Calculated properties

## m-HfO2 (space group P21/c) with substitutional Y at 3.12% and Gd at 3.12% of cation sites plus charge-compensating vacancies at 1.56% of O sites, 0 GPa, Hf30YGdO63 quasirandom supercell, single configuration
PBEsol results
remark: not checked against measurements; 4f levels left out
computed E_gap (counting any defect levels): 3.5 eV

## Ru(0001)-(2×2)-O (0.25 ML, hcp sites), MoF6 adsorbed, at a gas pressure of 10 Pa, in a 1.01 nm² simulation cell
transition-state theory on rev-vdW-DF2//r²SCAN+rVV10 results
remark: not checked against measurements
log₁₀ of the equilibrium fractional surface coverage of the undissociated molecule at 250 °C, reactions excluded: -7.1